First-principles data

cadmium sulfide (F-43m), under uniaxial tension along [100], all other stress components relaxed by r2SCAN meta-GGA (remark: past the first instability in r2SCAN) -> length of the most stretched Cd–S bond at 40% tensile strain 2.759 angstrom, length of the most stretched Cd–S bond at 42.5% tensile strain 2.782 angstrom, length of the most stretched Cd–S bond at 45% tensile strain 2.805 angstrom, length of the most stretched Cd–S bond at 47.5% tensile strain 2.829 angstrom, length of the most stretched Cd–S bond at 50% tensile strain 2.851 angstrom, length of the most stretched Cd–S bond at 52.5% tensile strain 2.870 angstrom